First-principles data

GGA-PBEsol run on 3C-silicon carbide finished: relative energy vs. the P63mc polymorph = 1.19 meV per atom
PBEsol+DMFT run on CrNi4Au3 (I4/mmm) finished: theoretical energy gap = 0.00 eV
PET-OMat-S (machine-learned potential) run on Ge₃Si₄C₃ (R3m) finished: bulk elastic modulus = 107 GPa
GGA-PBEsol run on Zn6Te5Se (C2/m) (remark: without LO-TO splitting) finished: top zone-centre optical mode = 154 1/cm